Formula  Symmetry  Case  Theory  Remark  Result
aqueous-phase B–O bond scission by H2O, assisted by NH3, in the B(OH)F–OSi(OH)3 cluster model of borosilicate glass  -  associative pathway, 3 additional explicit waters, etchant concentration 1 mol/L  PBE0-D3(BJ)/SMD//B3LYP-D4  this method missed its lab check; the change with temperature is unreliable  log10(k_Eyring/s⁻¹) per bond at 80 °C with 1 mol/L etchant 4.6
zinc-blende BP  F-43m  Bi_B defect  HSE06  -  emission FWHM at 300 K for electron capture in charge state +2 0.20 eV
SiHCl3* dissociation to SiHCl2* + Cl* on the (111) face of Si-terminated CoSi2 carrying 1.8 PF3 per nm²  -  simulation cell of 1.12 nm² in the surface plane  harmonic transition-state theory on RPBE//rev-vdW-DF2  -  log10 of the reverse rate constant in s⁻¹ at 300 °C, per site at unit coverages -2.8; log10 of the unblocked reaction probability per gas-surface encounter at 300 °C (no blocking by the layer) -19.1
the gas-phase protolysis Ta(CH3)2(OH)Cl2 + H2O → Ta(CH3)(OH)2Cl2 + CH4  -  -  ωB97X-D3(BJ)  -  S(products) − S(reactants) at 298 K and 1 bar -17.6 J/(mol K); zero-point energy correction to the reaction enthalpy 3.8 kJ/mol
gaseous GeH2(SiH3)  -  name: dihydrido(silyl)germanium  binary-encounter-Bethe (BEB) theory on G0W0 levels//ωB97X-D3(BJ)  this method missed its lab check  total electron ionization (EI) cross-section maximum 9.68 Å²
amorphous indium zinc oxide with an atomic In:Zn ratio of 2:1  -  O atom (bonded to 2 In and 1 Zn; 3.02 Å from the defect) at interstitial H (charge +1; as a hydroxyl; nearest metals Zn at 2.5 Å, In at 2.6 Å, In at 2.7 Å, In at 3.1 Å and Zn at 3.1 Å)  HSE06 on r2SCAN geometries  such values missed their lab check; a learned potential made the glass; includes a lasting rearrangement of the glass  C_Q(¹⁷O) 5.88 MHz
one Si atom on free-standing graphene with a trivacancy  -  at the point of landing  r2SCAN+rVV10  bonds of the sheet break open  perpendicular distance to the sheet mid-plane 0.10 angstrom; Si Bader charge 2.46 e; PAW-sphere magnetic moment of Si 0.00 μ_B; distance d(Si–C) from the guest Si to the sheet's closest C 1.73 angstrom; maximum atomic displacement Δr_max within the membrane 0.49 angstrom; total magnetization 0.00 μ_B
near-interface Ge dangling bond (back bonds: 2 Ge, 1 O) in Al2O3 on Ge(001)  -  0.3 Å into the Ge from interface 2, the lower (001) face of Ge against Al2O3, total charge 0, reaction: Ge-H → H in one of that atom's back bonds  RPBE + transition-state theory with a kT/h prefactor  one path at one site in one model; the products have a lower arrangement; not checked against measurements  log10 of the reverse-reaction rate per second with zero-point vibrational energy correction, 125 °C 10.4; log10 of the reverse-reaction rate per second with zero-point vibrational energy correction, 400 °C 11.6
interstitial carbon near the 4H-SiC(1-100)/SiO2 interface  -  1.2 Å into the amorphous SiO2 from interface 2, bonded to 1 C + 3 Si at charge +2, bonded to 4 Si at charge -2, Fermi level at the VBM of 4H-SiC, against graphite  HISS  one site in one model; includes a wider rearrangement of the stack; its rebonding leaves an atom further out short of a bond; the defect moves or rebonds away from this site; its depth differs with its charge; not checked against measurements  defect formation energy in charge state +2 0.84 eV
H elimination from adsorbed Ni(CH2CHCH2)2 to adsorbed Ni(CH2CHCH2)(CH2CHCH) on Si-terminated NiSi2(111) already carrying 7.8 H/nm²  -  simulation cell of 1.15 nm² in the surface plane  rev-vdW-DF2  the barrier may be too high, as the path starts above the reactants' lowest state; the layer rearranges into a higher form than its reference, and a lower one may exist  C-H bond length in the transition state (breaking bond) 1.68 angstrom; magnitude of the imaginary frequency at the transition state in the rigid-slab approximation 815 cm⁻¹; Q_ads^TS (Bader, net) -1.93 e; ΔZPE‡ (forward) -0.20 eV
amorphous gallium zinc oxide with an atomic Ga:Zn ratio of 1:1  -  Zn atom (bonded to 4 O and 1 H; to 4 O without the defect; 1.82 Å from the defect) at interstitial H (charge -1; as H on metal; nearest metals Zn at 1.6 Å, Zn at 1.8 Å, Ga at 2.9 Å, Zn at 3.2 Å and Zn at 3.3 Å)  HSE06 on r2SCAN geometries  such values missed their lab check; a learned potential made the glass; usually not the lowest form at this charge  zinc-67 quadrupolar coupling C_Q 7.6 MHz
amorphous Ga-Zn oxide (Ga:Zn = 2:1)  -  Zn atom (bonded to 4 O; 3.43 Å from the defect) at an O vacancy holding two H (charge 0; as two H on metals; the missing O was bonded to 2 Ga and 2 Zn; nearest metals Zn at 1.7 Å, Ga at 2.0 Å, Ga at 2.2 Å, Zn at 2.4 Å and Zn at 3.5 Å)  HSE06 on r2SCAN geometries  such values missed their lab check; a learned potential made the glass  zinc-67 quadrupolar coupling C_Q 16.7 MHz
aqueous cleavage of the Ti-N bond of Ti(OOH)(OH)2-NHTi(OH)3 (a cluster model of titanium nitride in peroxide) by acid hydrolysis with H3O⁺  -  3 additional explicit water molecules, 1 M etchant, hydrolysis  PBE0-D3(BJ)/SMD//B3LYP-D4  this method missed its lab check; includes the metal's uptake of water; the metal may hold too few waters; forms with a further bridge, which can be much lower, were left out  G_rel of the reactant complex (RC) at 25 °C, with the infinitely separated reactants set to zero -15.0 kJ/mol; ΔG‡ (Ti–N cleavage, 25 °C, vs. separated reactants) 6.7 kJ/mol; ΔG(separated reactants → product complex) at 25 °C -89.4 kJ/mol
La,W-codoped polar orthorhombic ZrO2 (Pca2₁) with 12.5% La and 6.25% W on the cation sites  -  σ = 0, single SQS configuration, Zr26La4W2O64  HSE06  not checked against measurements  isotropic aggregate bulk modulus, (KV + KR)/2 142 GPa; GH 72 GPa
amorphous indium gallium oxide with an atomic In:Ga ratio of 1:5  -  Ga atom (bonded to 4 O; to 5 O without the defect; 2.15 Å from the defect) at an O vacancy holding one H (charge +1; as H on metal; the missing O was bonded to 3 Ga; nearest metals Ga at 1.8 Å, Ga at 2.0 Å, Ga at 2.1 Å, Ga at 3.1 Å and Ga at 3.6 Å)  r²SCAN  such values missed their lab check; a learned potential made the glass  nuclear quadrupole coupling constant C_Q of ⁷¹Ga -20.3 MHz; electric-field-gradient (EFG) asymmetry η 0.68
rearranged form of fluorinated wurtzite ZnO(10-10), with F  -  recoil ejection of F from the surface, one trajectory with 6.042 eV imparted along the outward normal to the topmost atom, F, held to the surface by 2 F-Zn bonds, 1.34 nm² surface cell at 0 K  r2SCAN molecular dynamics  -  local moment μ_F (within atomic spheres, t = 7.07 fs) 0.00 μ_B; local moment μ_F (within atomic spheres, t = 15.2 fs) 0.00 μ_B; local moment μ_F (within atomic spheres, t = 23.36 fs) 0.00 μ_B; local moment μ_F (within atomic spheres, t = 35.31 fs) 0.32 μ_B; local moment μ_F (within atomic spheres, t = 49.54 fs) 0.45 μ_B
F-43m AlAs containing 3.4×10²⁰ cm⁻³ of Se_As defects (1.56% of As sites)  -  non-SOC calculation, ordered array of neutral impurities, host at its undoped r2SCAN lattice constants  TASK on r2SCAN geometries  not checked against measurements  n/ND 1
(101) surface of α-cristobalite SiO2 with 4.9 Q³ silanols per nm²  -  reaction O-GeCl3* + H2O → O-GeCl2(OH)* + HCl (co-reactant's ligand exchange; following O-H* + GeCl4 → O-GeCl3* + HCl; the grafted Ge is bonded to one O of the surface), periodic cell with a 1.63 nm² cross section  HSE06-D3(BJ)//r2SCAN+rVV10  r2SCAN+rVV10 missed its lab check on barriers  energy barrier relative to the adsorbed reactants 0.92 eV; energy of the activated complex with the isolated reactants taken as zero 0.19 eV; ΔE‡_rev (adsorbed products → TS) 0.56 eV
hydroxylated (-111) surface of monoclinic ZrO2 with 4.5 bridging OH groups per nm²  -  Zr atom (in C4H12N2Zr; bonded to 2 N, and to 4 O of the surface) of the adsorbed product of the step O-H* + O-Zr(NMe2)3* → (O)2Zr(NMe2)2* + HNMe2 (earlier: Zr(NMe2)4 binds at O-H and loses NMe2 as HNMe2), at a coverage of 0.75/nm²  HSE06 ΔSCF on r2SCAN+rVV10 geometries  its lab check passed, but had no case like this; its calibration, in a metal, may not carry over; the product may have lower forms; less sure for a transition metal in a compound  Zr 3d5/2 core ionization energy (relative to the vacuum level of the surface with no adsorbate, calibrated using one experimental peak) 185.15 eV
a-HfAl2O5  -  reaction Hf-O + NH3 → Hf-NH2 + H-O of one molecule with one Hf-O bond, one representative scissile bond (2.12 Å), attacked Hf centre bound to 6 O, leaving-group O bound to 2 Al and 1 Hf at 117° and 132° to the scissile bond  r2SCAN on r2SCAN+rVV10 geometries  barely checked against measurements; a learned potential made the glass; other bonds change too; probably about 0.2 eV too low, to judge by coupled cluster on molecules; the search is unsure in glasses with a metal; includes the molecule's move from another atom, where it may react more easily; the attacked bond doesn't fully break  energy barrier relative to the most stable pre-reaction complex at the bond 2.07 eV
alpha-Al2O3  R-3c  Ir on Al's site, charge +1, spin 1/2, about C3 symmetry  HSE06  -  total spin population on the Al atoms 0.01 electrons; total spin population on the Ir atoms 0.72 electrons; total spin population on the O atoms 0.27 electrons
Co(CH3N(CH2)CH2CH2N(CH3)CH3) adsorbed on Al/Co-terminated CoAl(110) precovered with 5.5 AlCl per nm²  -  0.91 nm² cell  RPBE//rev-vdW-DF2  the same calculation in rev-vdW-DF2 missed its lab check on clean surfaces; an adsorbed state may be short-lived  ΔEf [Co(s), CH4(g), NH3(g), H2(g) reference] 9.61 eV; adsorption energy difference from the bare surface (positive if weaker) 1.66 eV
cubic ZrN  Fm-3m  Be_i defect  RPBE on r2SCAN geometries  not checked against measurements  dissolution energy of Be, referenced to bulk Be 4.42 eV
amorphous In-Ga-Zn oxide (In:Ga:Zn = 2:1:3)  -  Zn atom (bonded to 4 O; 3.00 Å from the defect) (the higher in coupling of 2 such) at interstitial H (charge -1; as a hydroxyl; nearest metals In at 2.5 Å, In at 2.5 Å, Zn at 2.9 Å, In at 2.9 Å and Zn at 3.0 Å)  HSE06 on r2SCAN geometries  such values missed their lab check; a learned potential made the glass; metals trap two of the electrons, and in HSE06 such forms are almost never as stable as charge +1; includes a lasting rearrangement of the glass  zinc-67 quadrupolar coupling C_Q 27.9 MHz
a-GeSe2  -  one CH4 molecule, static structure, most stable location in one simulation box, center-to-nearest-atom distance in undisturbed glass: 3.61 Å, shortest contact: H···Se 3.09 Å  r2SCAN+rVV10  a learned potential made the glass  harmonic vibrational frequency of the guest's 13th highest mode with the glass atoms frozen 100 cm⁻¹; harmonic vibrational frequency of the guest's 14th highest mode with the glass atoms frozen 80 cm⁻¹
intergranular zirconium diffusion along the Σ3(111)[1-10] symmetrical tilt boundary in fcc copper  -  -  PBEsol  the same calculation in r2SCAN missed its lab check  activation energy for migration of the Zr–vacancy pair on Cu sites along [1-10] 0.70 eV; activation energy for migration of the Zr–vacancy pair on Cu sites along [11-2] 0.70 eV
amorphous In-Ga-Zn oxide (In:Ga:Zn = 10:1:1)  -  O atom (neighbours In at 2.15 Å (which has 5 O), In at 2.17 Å (6 O), In at 2.20 Å (6 O), In at 2.24 Å (6 O)), defect-free, quenched sample 7, 1 eV broadening, energy scale calibrated to ZnO's measured peak  r2SCAN with a full core hole  not checked against measurements; a learned potential made the glass  oxygen K-edge photoabsorption cross section at peak 1 of 3 1.11 Mb; O K-edge XAS intensity at the top of peak 2 of 3 (as a cross section) 0.55 Mb; O K-edge XAS peak height (absolute cross section, 3rd of 3 peaks) 0.80 Mb
(2×1)-O on Mo(110), 0.5 ML, threefold hollow adsorption  -  band of the rock of CH3 bonded to N (the highest in wavenumber of 4 such; one mode per cell) at the reacting site after the step SiMe3(NMe2) → SiMe3* + NMe2*, lateral cell size 1.1 nm²  PBEsol  such values missed their lab check in r2SCAN+rVV10; the product may have lower forms  harmonic frequency 1162 cm⁻¹
chlorine-passivated Si(111) surface with one Cl per outermost Si atom  -  O atom (in C4H10AlO; bonded to C and Al) of reacted AlMe2(OiPr) (split into C4H10AlClO (with Cl from the slab, with no bond to the surface) and CH3 (on Si)), at a coverage of 0.87/nm²  HSE06 ΔSCF on r2SCAN+rVV10 geometries  its lab check passed, but had no case like this; other products may be lower  O 1s core ionization energy (relative to the vacuum level of the surface with no adsorbate, calibrated using one experimental peak) 536.29 eV
amorphous indium gallium oxide with an atomic In:Ga ratio of 2:1  -  In atom (bonded to 6 O at 2.07 to 2.29 Å), non-defective cell, melt-quench realization 5  r2SCAN with semicore states  such values missed their lab check, which had only other elements; a learned potential made the glass  QCC C_Q for In-115 -190 MHz
aqueous conversion of [Ce(C6H6NO6)(H2O)5] (distorted capped square antiprismatic, doublet, ligand bound by 1 amine N and 3 carboxyl O) to [Ce(C6H6NO6)(H2O)4] (dodecahedral, doublet, ligand bound by 1 amine N and 3 carboxyl O)  -  balanced by liquid water; ligand, in any protonation state: nitrilotriacetate  LC-ωPBE-D3(BJ)/SMD//B3LYP-D4 with no outer waters  not checked against measurements  standard Gibbs free energy change at 25 °C -6.4 kJ/mol
initially clean asymmetric-dimer Ge(100)-p(2×2) with HF added to a coverage of 1.6 × 10¹⁴ cm⁻²  -  recoil ejection of F from the surface, outward normal impulse on an outermost fluorine atom bound to 1 surface germanium atom, recoil energy 5.227 eV, one trajectory in a 1.28 nm² simulation cell at 0 K  r2SCAN molecular dynamics  -  out-of-plane kinetic energy of the fluorine atom at 7.75 fs 3.93 eV; out-of-plane kinetic energy of the fluorine atom at 16.65 fs 2.54 eV; out-of-plane kinetic energy of the fluorine atom at 27.15 fs 1.68 eV; out-of-plane kinetic energy of the fluorine atom at 40.65 fs 1.20 eV; out-of-plane kinetic energy of the fluorine atom at 55.65 fs 0.96 eV